KNiCl3 (Pnma, orthorhombic) | r²SCAN+U | calculated energy band gap: 2.71 eV
CsBaBr3 (R3c) | r²SCAN+rVV10 | calculated energy band gap: 5.00 eV
RbTlTe (P2_13, cubic) | r²SCAN+rVV10 | calculated energy band gap: 1.72 eV
Li2S (P6_3/mmc, hexagonal) | HSE06 | calculated energy band gap: 4.68 eV
HfSn2O6 (Pnnm, orthorhombic) | an optimally tuned hybrid with spin-orbit coupling | calculated energy band gap: 4.44 eV
CsPbIBr2 (P4/mmm, tetragonal) | HSE06 | calculated energy band gap: 1.86 eV
Zr2IBr3 (Pm) | r²SCAN+rVV10 | calculated energy band gap: 0.09 eV
Cs3Sb2Te3 (R3, rhombohedral) | HSE06 | calculated energy band gap: 2.09 eV
MgCl2 (Pbcn) | HSE06 | calculated energy band gap: 6.17 eV [experiment: MgCl2 (R-3m): band gap = 9.2 eV]
Ag4SiO4 (P42/n) | PBE | calculated energy band gap: 0.70 eV
La7Ir2P6 (P-3m1) | PBEsol | calculated energy band gap: 0.00 eV
Bi2WO6 (Pca21) | HSE06+D3 | calculated energy band gap: 3.32 eV